Computed values

| crystal | space group | system | method | remark | calculated minimum vertical band gap [eV] |
|---|---|---|---|---|---|
| ordered Sn₀.₇₅Ge₀.₂₅O₂ | C2/m, #12 | - | revTPSS | - | 1.088 |
| ordered Sn₀.₅Ge₀.₅Se | - | 2D sheet | HSE06 hybrid DFT | doubtful: the k-points may have missed a band edge, or a crossing of bands | 1.690 |
| HfSnTe₄ | I-4, #82 | - | PBE0@PBE | - | 1.893 |
| NaLiAg₂Te₂ | P-3m1, #164 | - | DFT-LDA | - | 0.419 |